## Ca2GaAlO5 (space group Cmc21, orthorhombic)
r²SCAN shifted to the HSE06 gap results
index of refraction along a at a wavelength of 589 nm: 1.87
index of refraction along b at a wavelength of 589 nm: 1.86
n (E ∥ c, λ = 589 nm): 1.84

## Na4GaRh3S8 (space group R-3m, rhombohedral)
r²SCAN shifted to the HSE06 gap results
refractive index at 589 nm (E ⊥ c): 3.26
n (E ∥ c, λ = 589 nm): 2.73

## SrBiF7 (space group P21/m, monoclinic)
r²SCAN shifted to the HSE06 gap results
index of refraction along b at a wavelength of 589 nm: 1.61
principal refractive index at 589 nm (19° from a): 1.63
principal index of refraction at λ = 589 nm with vibration direction 23° from c: 1.64

## Rb6SnBr8 (space group R-3, rhombohedral)
r²SCAN+rVV10 shifted to the HSE06 gap results
refractive index at 589 nm (E ⊥ c): 1.82
n (E ∥ c, λ = 589 nm): 1.81

## SrLaAgSe3 (space group Pnma)
r²SCAN+rVV10 shifted to the HSE06 gap results
index of refraction along a at a wavelength of 589 nm: 2.74
index of refraction along b at a wavelength of 589 nm: 2.81
n (E ∥ c, λ = 589 nm): 2.77

## V4O5F7 (space group P1)
r²SCAN+U shifted to the HSE06 gap results
principal refractive index at 589 nm (33° from a): 1.95
principal index of refraction at λ = 589 nm with vibration direction 9° from c: 2.01
n(589 nm) at 32° from the b axis: 2.20

## Tl2BaFe3F12 (space group C2/m)
r²SCAN+U shifted to the HSE06 gap results
n(589 nm) at 50° from the b axis: 1.62
n(589 nm) at 40° from the b axis: 1.69
principal refractive index at 589 nm (19° from a): 1.73

## C13H12ClN3O3S (space group P-1, triclinic)
r²SCAN+rVV10 shifted to the HSE06 gap results
n(589 nm) at 60° from the b axis: 1.75
principal refractive index at 589 nm (30° from a): 1.83
n(589 nm) at 41° from the b axis: 1.96

## Bi2S2BrCl (space group Pmm2)
r²SCAN shifted to the HSE06 gap with spin–orbit coupling results
index of refraction along a at a wavelength of 589 nm: 3.47
index of refraction along b at a wavelength of 589 nm: 5.65
n (E ∥ c, λ = 589 nm): 3.16

## ordered Hg0.2Cd0.8Te (space group R3m, rhombohedral)
r²SCAN+rVV10 shifted to the HSE06 gap results
refractive index at 589 nm (E ⊥ c): 3.03
n (E ∥ c, λ = 589 nm): 3.14

## NaNbF5 (space group C2/c, monoclinic)
r²SCAN shifted to the HSE06 gap results
index of refraction along b at a wavelength of 589 nm: 1.49
refractive index n at 589 nm for polarisation normal to (100): 1.51
n (E ∥ c, λ = 589 nm): 2.28

## Ni6O7 (space group P-1, triclinic)
r²SCAN+U shifted to the HSE06 gap results
principal index of refraction at λ = 589 nm with vibration direction 13° from c: 2.52
principal refractive index at 589 nm (34° from a): 3.26
n(589 nm) at 45° from the b axis: 3.71

## Na2SrZrF8 (space group I-4, tetragonal)
r²SCAN shifted to the HSE06 gap results
refractive index at 589 nm (E ⊥ c): 1.45
n (E ∥ c, λ = 589 nm): 1.46

## CaCl2-type PtO2
r²SCAN shifted to the HSE06 gap results
index of refraction along a at a wavelength of 589 nm: 4.18
index of refraction along b at a wavelength of 589 nm: 4.45
n (E ∥ c, λ = 589 nm): 4.30

## C9H8O (space group P21/c, monoclinic)
r²SCAN+rVV10 shifted to the HSE06 gap results
index of refraction along b at a wavelength of 589 nm: 1.60
principal refractive index at 589 nm (30° from a): 1.84
principal index of refraction at λ = 589 nm with vibration direction 33° from c: 2.50

## LiLuMnO3 (space group Cmcm)
r²SCAN+U shifted to the HSE06 gap results
index of refraction along a at a wavelength of 589 nm: 2.00
index of refraction along b at a wavelength of 589 nm: 1.80
n (E ∥ c, λ = 589 nm): 1.99

## Th2N2S (space group P-3m1, trigonal)
r²SCAN shifted to the HSE06 gap results
refractive index at 589 nm (E ⊥ c): 2.73
n (E ∥ c, λ = 589 nm): 2.71

## CsLi2TlBr6 (space group P1, triclinic)
r²SCAN+rVV10 shifted to the HSE06 gap results
n(589 nm) at 26° from the b axis: 2.03
principal index of refraction at λ = 589 nm with vibration direction 46° from c: 2.10
principal index of refraction at λ = 589 nm with vibration direction 44° from c: 2.12

## PbB12H12 (space group P31c)
r²SCAN shifted to the HSE06 gap with spin–orbit coupling results
refractive index at 589 nm (E ⊥ c): 2.02
n (E ∥ c, λ = 589 nm): 2.03

## AgCd2WO6 (space group C2/m, monoclinic)
r²SCAN shifted to the HSE06 gap results
n(589 nm, E nearly ⊥ ac): 1.79
principal index of refraction at λ = 589 nm with vibration direction 11° from c: 1.60
n (λ = 589 nm, E nearly ⊥ bc): 2.32

## LiTlPu2O8 (space group Cmmm, orthorhombic)
r²SCAN shifted to the HSE06 gap results
index of refraction along a at a wavelength of 589 nm: 2.42
index of refraction along b at a wavelength of 589 nm: 2.17
n (E ∥ c, λ = 589 nm): 3.48

## Fe(SO4)F (space group P-1, triclinic)
r²SCAN+U shifted to the HSE06 gap results
principal index of refraction at λ = 589 nm with vibration direction 43° from c: 1.75
n(589 nm) at 30° from the b axis: 1.81
principal refractive index at 589 nm (42° from a): 1.84

## RbLiSnSe3 (space group P21/m, monoclinic)
r²SCAN+rVV10 shifted to the HSE06 gap results
principal refractive index at 589 nm (18° from a): 2.67
index of refraction along b at a wavelength of 589 nm: 2.92
principal index of refraction at λ = 589 nm with vibration direction 40° from c: 3.25

## δ-AlO(OH) (space group Pmn21, orthorhombic)
r²SCAN shifted to the HSE06 gap results
index of refraction along a at a wavelength of 589 nm: 1.68
index of refraction along b at a wavelength of 589 nm: 1.73
n (E ∥ c, λ = 589 nm): 1.70
measured: AlO(OH) (phase not stated): refractive index = 1.624 (at 589 nm); AlO(OH) (boehmite, Cmcm): refractive index = 1.66 (at 589 nm, average over directions)

## Bi4Cu4S9 (space group Pnma, orthorhombic)
r²SCAN shifted to the HSE06 gap results
index of refraction along a at a wavelength of 589 nm: 4.32
index of refraction along b at a wavelength of 589 nm: 4.61
n (E ∥ c, λ = 589 nm): 4.65

## InS (space group P63/mmc)
r²SCAN+rVV10 shifted to the HSE06 gap results
refractive index at 589 nm (E ⊥ c): 2.69
n (E ∥ c, λ = 589 nm): 2.93

## Cu2ReCl6 (space group R-3, rhombohedral)
r²SCAN+rVV10 shifted to the HSE06 gap results
refractive index at 589 nm (E ⊥ c): 2.94
n (E ∥ c, λ = 589 nm): 2.35

## CaCuF6 (space group P-1, triclinic)
r²SCAN shifted to the HSE06 gap results
principal refractive index at 589 nm (39° from a): 2.08
principal index of refraction at λ = 589 nm with vibration direction 52° from c: 2.14
n(589 nm) at 34° from the b axis: 2.31

## Tl3Sr2US6 (space group C2/m, monoclinic)
r²SCAN+rVV10 shifted to the HSE06 gap results
principal refractive index at 589 nm (3° from a): 2.57
index of refraction along b at a wavelength of 589 nm: 2.59
refractive index (589 nm, nearly ⊥ ab plane): 2.71

## perovskite CdHfO3
r²SCAN shifted to the HSE06 gap results
index of refraction along a at a wavelength of 589 nm: 2.13
index of refraction along b at a wavelength of 589 nm: 2.12
n (E ∥ c, λ = 589 nm): 2.14

## C11H8FNO (space group P-1)
r²SCAN+rVV10 shifted to the HSE06 gap results
n (λ = 589 nm, E nearly ⊥ bc): 1.63
n(589 nm) at 8° from the b axis: 1.97
refractive index (589 nm, nearly ⊥ ab plane): 2.18

## InGa4Te7 (space group Pmn21, orthorhombic)
r²SCAN+rVV10 shifted to the HSE06 gap results
index of refraction along a at a wavelength of 589 nm: 3.27
index of refraction along b at a wavelength of 589 nm: 3.15
n (E ∥ c, λ = 589 nm): 3.32